Calculated properties

Within r2SCAN+rVV10, a free-standing (001) film of 6 cation layers cut from polar orthorhombic (Pca21) HfO2 (polar axis c, with 1 × (O²⁻ added on the positive face and O²⁻ taken off on the negative face) per 26 Å² cell, faces named by its polarization as cut) (remark: not checked against measurements; the film left that phase as it relaxed, and what it became depends on the search; the k-mesh can miss a band edge) is found to have an IE (positive polar face) of 7.43 eV, an ionization energy of the negative polar surface of 7.43 eV, an electron affinity χ of the positively poled surface of 3.20 eV, a P− surface electron affinity of 3.20 eV and a calculated bandgap (counting any surface states) of 4.22 eV. Within r2SCAN+rVV10, a vacuum-separated ZrO2 (100) slab containing 8 cation planes and constructed from the non-centrosymmetric orthorhombic structure (space group Pca2_1) (unpassivated film, lattice optimized in the film plane, pre-relaxation areas, c is the polar axis) (remark: not checked against measurements; the film left that phase as it relaxed, and what it became depends on the search; the k-mesh can miss a band edge) is found to have an ionisation energy I (mean of top and bottom faces) of 8.26 eV, an electron affinity averaged over both surfaces of 3.89 eV and a calculated bandgap (counting any surface states) of 4.37 eV. a vacuum-separated Hf0.5Zr0.5O2 (101) slab containing 8 cation planes and constructed from the non-centrosymmetric orthorhombic structure (space group Pca2_1) (clean slab, polar axis along c, alternating Hf/Zr layers, in-plane lattice constants optimized, areas and face polarity labels taken from the as-cut slab) was studied in one-shot HSE06 on r2SCAN+rVV10 orbitals and geometries (remark: not checked against measurements; the film left that phase as it relaxed, and what it became depends on the search; the k-mesh can miss a band edge), where its IE (positive polar face) equals 7.86 eV, its ionization energy of the negative polar surface equals 7.67 eV, its electron affinity χ of the positively poled surface equals 2.48 eV, its P− surface electron affinity equals 2.28 eV and its calculated bandgap (counting any surface states) equals 5.39 eV.